DFT results

Calculations on SrCoPO₂ (P4/mmm) with DFT (PBEsol) yield a formation energy of -0.83 eV/atom.